N12 predicts that aluminum substituting for gallium in Sc₆Ga₂N in Fm3̄m, No. 225 (1 in 8) has a density of states within about 0.4 eV of the Fermi level of 0.859 states/eV per atom.
SCAN predicts that WMo₂Al in Fm3̄m, No. 225 has a density of states within about 0.4 eV of the Fermi level of 0.814 states/eV per atom.
r²SCAN gives La₃Ga₆SiGe₅ in R3, No. 146 a density of states within about 0.4 eV of the Fermi level of 0.319 states/eV per atom and an energy of mixing from LaGa2Ge2 and LaGa2Si2 in the P-3m1 structure of -0.336 meV/atom.
optPBE-vdW gives YCuC in P4₂/mmc, No. 131 a density of states within about 0.4 eV of the Fermi level of 0.359 states/eV per atom.
LDA gives a neutral sulfur vacancy (next to 1 Hf and 2 Nb) in SnHfNb₂S₈ in P2/m, No. 10 (24-atom cell) a density of states within about 0.4 eV of the Fermi level of 0.413 states/eV per atom.
vdW-DF2 predicts that gallium substituting for boron in Pd₂B in Pnnm, No. 58 (1 in 8) has a density of states within about 0.4 eV of the Fermi level of 0.310 states/eV per atom.
GGA-PBEsol gives Ti₄GaC₂Se in P6̄m2, No. 187 a density of states within about 0.4 eV of the Fermi level of 0.332 states/eV per atom.
BEEF-vdW predicts that lithium substituting for zinc (site 1 of 2) in Cu₁₃Zn₃ in P6̄m2, No. 187 (1 in 9) has a density of states within about 0.4 eV of the Fermi level of 0.279 states/eV per atom.
GGA-PBEsol gives L12 FePd3 in Pm-3m a density of states within about 0.4 eV of the Fermi level of 1.018 states/eV per atom, a spin polarisation near the Fermi level of -51.17 % and a largest spin moment on one atom of 3.330 μB. In experiments on FePd3 (Pm-3m), the ordered moment is 2.86 μB (Cu3Au type, for Fe).
BEEF-vdW gives Sc6GeS5 in C2/m a density of states within about 0.4 eV of the Fermi level of 0.479 states/eV per atom.
GGA-PBEsol gives CuAu-type LiBi a density of states within about 0.4 eV of the Fermi level of 0.329 states/eV per atom.
GGA-PBEsol gives Ni₈Zr₇Ti in I4/mmm, No. 139 a density of states within about 0.4 eV of the Fermi level of 1.049 states/eV per atom, a spin polarisation near the Fermi level of 0.72 %, a largest spin moment on one atom of 0.689 μB and an energy of mixing from NiTi and NiZr in the I4/mmm structure of 18.98 meV/atom.
GGA-PBEsol predicts that a neutral C interstitial in ZrRh2Cu in P4/mmm (32-atom cell) has a density of states within about 0.4 eV of the Fermi level of 0.408 states/eV per atom.
HSE06 gives manganese substituting for chromium in Nb₃Cr in Fm3̄m, No. 225 (1 in 8) a density of states within about 0.4 eV of the Fermi level of 0.930 states/eV per atom.
HSE06 gives silver substituting for gold (site 1 of 3) in Sr₂MgAu₄Ge₃ in P4̄m2, No. 115 (1 in 16) a density of states within about 0.4 eV of the Fermi level of 0.327 states/eV per atom.
HISS gives a neutral C-on-N antisite in Ti8C3N2 in C2/m (26-atom cell) a density of states within about 0.4 eV of the Fermi level of 0.327 states/eV per atom.